Q: What does HISS+SOC give for Li₂InBiTe₄ (P2/m)?
A: The calculated bandgap is 0.39 eV.

Task: estimate the AM05 result for SbAlPAs (R3m).
Answer: calculated bandgap 0.00 eV

Task: estimate the PBEsol result for zinc-blende CdS (F-43m) (+1.5% shear strain between [110] and [001]).
Answer: calculated bandgap 0.94 eV
In the lab, unstrained CdS (sphalerite, F-43m) shows a band gap of 2.4 eV.

Q: What does rev-vdW-DF2+SOC give for BaCoNiP₂ (I-4m2)?
A: The calculated bandgap is 0.00 eV.

Task: estimate the HSE06 result for NbNi6Cd (P4/mmm).
Answer: calculated bandgap 0.00 eV

Q: What does r2SCAN give for WMnCoGa (I4/mmm)?
A: The calculated bandgap is 0.00 eV.

Task: estimate the HSE06 result for FeCu2Al4 (I4/mmm).
Answer: calculated bandgap 0.00 eV

Task: estimate the vdW-DF-C09 result for ordered In₀.₅Ga₀.₅Se (R-3m).
Answer: calculated bandgap 0.00 eV

Q: What does RS-DDH give for Al2PAs (R3m) (+1.5% biaxial strain in the (0001) plane)?
A: The calculated bandgap is 2.07 eV.

Task: estimate the optB88-vdW result for MgMo₂Au₃ (P4/mmm) (at the lattice parameters of MgMo₂Rh₃).
Answer: calculated bandgap 0.00 eV

Q: What does PBEsol+D3 give for LaFClI (R3m)?
A: The calculated bandgap is 2.89 eV.

Q: What does r2SCAN+rVV10 give for Pb₂FeO₂F₂ (I4/mmm)?
A: The calculated bandgap is 0.00 eV.

Task: estimate the r2SCAN result for MgZrIrIn (F-43m).
Answer: calculated bandgap 0.89 eV

Task: estimate the HSE06 result for Li₂CdTi₆C₃ (Cm).
Answer: calculated bandgap 0.00 eV

Q: What does N12-SX give for MgTiSe₃ (R-3) (at the lattice parameters of MgSiSe₃)?
A: The calculated bandgap is 1.04 eV.

Q: What does PBEsol+DMFT give for Ti2GaAl (Fm-3m) (on the lattice of Sc2GaAl)?
A: The calculated bandgap is 0.00 eV.